Simulation summary

According to r2SCAN, aluminium sulphide in Cc, #9 has an incompressibility of 36 GPa.
At the r2SCAN level, Ta$_6$Au$_3$N$_2$ in C2/m, #12 shows an incompressibility of 218 GPa.
According to r2SCAN, MnScVO4 in P4122 has an incompressibility of 168 GPa.
At the r2SCAN level, Fe$_3$Ir$_2$Ga in Immm, #71 shows an incompressibility of 215 GPa.
According to r2SCAN+U, Y$_7$TiGeW$_7$O$_{32}$ in P1, #1 has an incompressibility of 144 GPa.
At the r2SCAN level, ScGaS$_3$ in Cmc2$_1$, #36 shows an incompressibility of 27 GPa.
At the r2SCAN level, Zr$_3$Au$_2$C$_2$ in R-3m, #166 shows an incompressibility of 162 GPa.
According to r2SCAN, ordered LiSr$_{0.5}$Ca$_{0.5}$Al$_3$N$_4$ in P4$_2$/m, #84 has an incompressibility of 143 GPa.
At the PBEsol level, AcRu2Ge2 in I4/mmm shows an incompressibility of 119 GPa.
According to r2SCAN, rutile tantalum(IV) oxide in P4$_2$/mnm, #136 has an incompressibility of 274 GPa.
At the r2SCAN+U level, Bi2Mg6O9 in Aem2 shows an incompressibility of 100 GPa.
According to r2SCAN+rVV10, CsNbSe2 in P63/mmc has an incompressibility of 64 GPa.